{"compound": "AgAl5Se8", "space_group": "No. 8", "method": "HSEsol", "calculated lowest direct bandgap [eV]": 2.16, "crystal density [g/cc]": 3.98, "E_compound − E_competing phases [meV/atom]": 66}
{"compound": "SiAs2O4F2", "space_group": "No. 2", "method": "GGA-PBE", "enthalpy of formation [eV/atom]": -1.99}
{"compound": "NiTcF6", "space_group": "R-3", "method": "r²SCAN+U", "energy of antiparallel relative to parallel spins with identical cell and atomic positions [meV per magnetic atom]": -27.3, "change in E_AFM − E_FM per 1% volume expansion [meV per magnetic atom]": 1.68, "FM/AFM ratio of local magnetic moment magnitudes": 1.02, "relative volume excess of the ferromagnetic state over the antiparallel spin state [%]": 1.65, "absolute change in the FM–AFM energy difference for a 1% volume increase [meV per magnetic atom]": 1.68, "magnitude of ΔV/V needed to equalise the energies of the two magnetic phases [%]": 15.1}
{"compound": "Na4LiAu3O4", "space_group": "No. 42", "method": "r²SCAN", "enthalpy of formation [eV/atom]": -1.12}
{"compound": "Tl4BaSnTe4", "space_group": "No. 166", "method": "HSE06", "calculated lowest direct bandgap [eV]": 1.07}
{"compound": "SrSn2Cl6", "space_group": "P31m", "method": "optB86b-vdW", "enthalpy of formation [eV/atom]": -1.72}
{"compound": "stannite Cu2ZnGeS4", "experimental value": "band gap 2.25 eV (stannite, 300 K, direct), density 4.354 g/cm³ (stannite, 300 K, X-ray)", "method": "HSE06", "calculated lowest direct bandgap [eV]": 1.71, "crystal density [g/cc]": 4.32, "E_compound − E_competing phases [meV/atom]": -13}
{"compound": "Na2Li3B5O10", "space_group": "No. 82", "method": "r²SCAN", "crystal density [g/cc]": 3.01, "E_compound − E_competing phases [meV/atom]": 67, "cohesive energy per atom [eV/atom]": 5.76}
{"compound": "CrB2O3F2", "space_group": "No. 8", "method": "r²SCAN+rVV10", "crystal density [g/cc]": 3.44, "E_compound − E_competing phases [meV/atom]": 42, "cohesive energy per atom [eV/atom]": 5.97}
{"compound": "HfOs2", "space_group": "No. 227", "method": "r²SCAN", "mean atomic volume [Å³/atom]": 16.6}
{"compound": "WBe2", "space_group": "Fd-3m", "method": "r²SCAN", "enthalpy of formation [eV/atom]": -0.32}
{"compound": "SrIr2GeAs", "space_group": "P4/nmm", "method": "r²SCAN", "crystal density [g/cc]": 10.54, "E_compound − E_competing phases [meV/atom]": 38, "cohesive energy per atom [eV/atom]": 5.23, "electronic density of states at the Fermi level N(E_F) [per eV per atom]": 0.36}